First-principles data

AcN (actinium nitride) (P63mc), temperature: 300 by Boltzmann equation in PET-OMat, on a structure that the potential relaxed and DFT didn't => isotropic average of the lattice thermal conductivity κl at 300 K from MLP-based BTE calculations 27.18 W m⁻¹ K⁻¹, lattice contribution to the thermal conductivity at 300 K, maximum over all directions (Boltzmann transport, machine-learnt potential) 31.69 W m⁻¹ K⁻¹, lowest directional lattice thermal conductivity at 300 K from the Boltzmann transport equation with a machine-learning interatomic potential 24.93 W m⁻¹ K⁻¹, ratio of maximum to minimum directional lattice thermal conductivity at 300 K from the Boltzmann transport equation with a machine learning interatomic potential 1.27, orientation-averaged phonon thermal conductivity at 300 K excluding phonon-isotope scattering (BTE with MLIP force constants) 27.21 W m⁻¹ K⁻¹, average fractional linewidth Γ/ω at T = 300 K from the phonon BTE with an ML potential 0.75 %
ordered AgGa0.5Al0.5O2 (P-3m1), temperature: 300 by Boltzmann equation in PET-MAD, on a structure that the potential relaxed and DFT didn't => isotropic average of the lattice thermal conductivity κl at 300 K from MLP-based BTE calculations 29.56 W m⁻¹ K⁻¹, lattice contribution to the thermal conductivity at 300 K, maximum over all directions (Boltzmann transport, machine-learnt potential) 30.37 W m⁻¹ K⁻¹, lowest directional lattice thermal conductivity at 300 K from the Boltzmann transport equation with a machine-learning interatomic potential 27.94 W m⁻¹ K⁻¹, ratio of maximum to minimum directional lattice thermal conductivity at 300 K from the Boltzmann transport equation with a machine learning interatomic potential 1.09, orientation-averaged phonon thermal conductivity at 300 K excluding phonon-isotope scattering (BTE with MLIP force constants) 30.12 W m⁻¹ K⁻¹, average fractional linewidth Γ/ω at T = 300 K from the phonon BTE with an ML potential 1.23 %